DFT-LDA run on Sr2CaSe3 in Cmcm (remark: doubtful: it includes the strain energy of another functional's geometry) finished: energy of mixing from CaSe and SrSe in the P63/mmc structure = 10.88 meV/atom
PET-OMat-S (machine-learned potential) run on Ca2Au3Zn6 in P-62m, (10-10) surface, 19.8 Å film finished: surface energy = 0.75 J/m²
HSE run on Ti3B4 in No. 12, Cl(B) (9-fold site), substituted fraction x = 1/20 finished: density of states within about 0.4 eV of the Fermi level = 0.237 states/eV per atom
HSE run on Sc6SiS5 in C2/m, (010) surface, 5.5 Å film finished: computed band gap = 0.00 eV
r²SCAN run on ordered Zn0.75Cd0.25Se in No. 38 finished: onset of strong absorption (10 per μm) = 3.231 eV, refractive index at 193 nm = 2.380, extinction coefficient at 193 nm = 1.718
r²SCAN run on Au6PdMg in No. 69, (110) facet, thickness t = 4.7 Å finished: mean distance to the nearest neighbour = 2.810 Å, distance between the film's outermost nuclei = 2.562 Å, shortest distance between two atoms = 2.716 Å
rev-vdW-DF2 run on WMoS2Se2 in C2/m (remark: doubtful) finished: mean electron mass = 0.65 electron masses
DFT-LDA run on ordered Sr0.5Ca0.5ZrN2 in No. 74 (remark: doubtful: it includes the strain energy of another functional's geometry) finished: energy of mixing from CaZrN2 and SrZrN2 in the Imma structure = 63.82 meV/atom